Within r2SCAN+rVV10, K$_{5}$CuI$_{4}$ in I4/mmm, #139 is found to have a net moment of 0.0 μB/atom.
Within r2SCANh, Y2Mo3O12 in Pba2 is found to have an energy of formation of -2.7 eV/atom.
The (021) surface of CoRu3 in Cmmm was studied in DFT-r2SCAN, where its work function equals 5.0 eV.
Within DFT-r2SCAN, the (33$\bar{1}$) face of GaAl$_{2}$P$_{3}$ in Cc, #9 is found to have a surface energy of 1.0 J/m2.
Within DFT-r2SCAN, RbCaSb in P4/nmm, #129 is found to have an electronic permittivity by r2SCAN of 5.40.
PdGe$_{2}$ in Pnnm, #58 was studied in DFT-PBEsol, where its logarithmic mean energy of the phonons that couple equals 13.8 meV, its London penetration depth without defects equals 44 nm, its coherence length without defects equals 1486 nm and its product of λ and the phonons' mean square energy equals 127 meV².
Within AMSET without the carriers' screening of phonons (r2SCAN's bands fitted to HSE06's, with spin-orbit coupling), Ca6Sn2NF in Fm-3m is found to have a share of polar phonons in the pure crystal's scattering of electrons at 600 K of 98 %, a ratio of the best axis's peak power factor with electrons at 600 K by AMSET to the worst axis's at that doping of 1.0, a peak power factor with electrons at 600 K by AMSET along the best axis of 14.5 μW/(cm K²), a conductivity with 10¹⁹ electrons per cm³ at 600 K by AMSET of 168 S/cm and a mobility with 10¹⁹ electrons per cm³ at 600 K by AMSET of 105 cm²/(V s).
Ca$_{2}$LaCu$_{6}$ in Imma, #74 was studied in DFT-r2SCAN, where its volume equals 19 Å³/atom.
The (101) surface of SrCuScTe3 in Pnma was studied in DFT-r2SCAN, where its ionization energy equals 4.8 eV.
As measured, KReO4 (I41/a) has a refractive index of 1.643 (tetragonal, at 589 nm). scheelite-type KReO$_{4}$ was studied in HSE06, of the electrons alone, at long wavelengths, where its birefringence equals 0.031 and its refractive index equals 1.572.
Al$_{4}$SiC$_{4}$ in Pnma, #62 was studied in r2SCAN+rVV10, where its energy of formation equals -0.2 eV/atom.
Dy$_{3}$Pt$_{5}$Ga$_{6}$ in Immm, #71 was studied in DFT-r2SCAN, where its density equals 12.60 g/cm³, its energy above competing phases equals -9 meV/atom and its states at Fermi level equals 0.37 per eV per atom.
Within DFT-r2SCAN, Fe$_{8}$Co$_{2}$Si in C2/m, #12 is found to have a density of 7.79 g/cm³, an energy above competing phases of 34 meV/atom, a cohesive energy of 4.82 eV/atom and a states at Fermi level of 0.42 per eV per atom.
Within ensemble Monte Carlo (on r2SCAN's valleys corrected by HSE06), Cu$_{3}$PSe$_{3}$S in Cm, #8 is found to have a drift velocity of electrons at 100 kV/cm of 0.55 10⁷ cm/s.
Within DFT-HSE06, MgHgGe$_{2}$P$_{4}$ in I$\bar{4}$, #82 is found to have a calculated band gap of 1.8 eV.
Within DD-RSH-CAM with spin-orbit coupling, PbCu$_{2}$SiS$_{4}$ in P3$_{2}$21, #154 is found to have a calculated excess of the least direct gap over the band gap by DD-RSH-CAM of 0.17 eV.
MgHg$_{2}$CdS$_{4}$ in I$\bar{4}$2m, #121 was studied in r2SCAN+rVV10, where its lattice thermal conductivity in its best direction at 300 K by the Boltzmann equation in r2SCAN equals 1.10 W/(m K).
Within DFT-r2SCAN, Gd3GaO6 in Cmc21 (remark: the magnetic order is undecided) is found to have a largest atomic moment of 6.86 μB, a magnetisation of 0.00 T and a lead of parallel spins over the best other order of -4 meV per magnetic atom.
The (101) face of Y$_{4}$PtTe in Pnma, #62 was studied in DFT-r2SCAN, where its work function equals 3.0 eV.
Within DFT-HSE06, NaAgGa2O4 in Pc is found to have a volume of 14 Å³/atom.
Within an optimally tuned hybrid (PBE-based), HfO$_{2}$ in P$\bar{3}$m1, #164 is found to have a tuned share of exact exchange at short range of 27.8 % and a spread of the Wannier function that it's tuned on of 1.16 Å².
Within r2SCAN+rVV10, Ca$_{2}$P$_{2}$Se$_{6}$ in P2$_{1}$/c, #14 is found to have a bulk modulus of 37 GPa.
Within DFT-HSE06, MgCdZn$_{2}$O$_{4}$ in Pc, #7 is found to have an energy of formation of -1.7 eV/atom.
Pt$_{4}$Ag in R$\bar{3}$m, #166 was studied in DFT-r2SCAN, where its density equals 18.94 g/cm³, its energy above competing phases equals 24 meV/atom, its cohesive energy equals 5.13 eV/atom and its states at Fermi level equals 1.24 per eV per atom.